* atomic H on OH-terminated amorphous SiO2 (4.1 OH nm⁻²), θ = 0.69 nm⁻²: r2SCAN+rVV10 (remark: this method missed its lab check; one small patch, and a learned potential made the glass; the surface is metastable, as it has a lower form) adsorption energy (negative if bound) -0.11 eV, adsorption energy (against half a free H2 molecule) 2.23 eV
* RuCp2 adsorbed on bare Si(100), with buckled dimers (p(2×2)), molecularly adsorbed at 0.85 per nm²: RPA@PBEsol//r2SCAN+rVV10 (remark: not checked against measurements; partly dissociated, with a bond stretched by over 18%) adsorption energy (negative if bound) -2.05 eV
* Mo(321) with adsorbed BCl3: RPBE//rev-vdW-DF2 (remark: the same calculation in rev-vdW-DF2 missed its lab check; some starts fell apart, so it may be short-lived) adsorption energy (negative if bound) -1.30 eV, formation energy (against HCl(g), BH3(g) and H2(g)) -3.43 eV
* ClF3 adsorbate on a fluorinated α-Al2O3(0001) slab, 15.3 bridging F atoms/nm², molecularly adsorbed at 0.73 per nm²: rev-vdW-DF2//r2SCAN+rVV10 (remark: not checked against measurements) adsorption energy (negative if bound) -0.20 eV